{"compound": "Na2Tl3Br5 (110)", "space_group": "C2/m", "system": "8.4 Å film", "method": "r²SCAN", "electron affinity [eV]": 2.3}
{"compound": "VHfNbC3", "space_group": "P3m1", "system": "(11-20) surface, 7.8 Å film", "method": "r²SCAN", "mean distance to the nearest neighbour [Å]": 2.076, "distance between the film's outermost nuclei [Å]": 6.362, "shortest distance between two atoms [Å]": 1.914}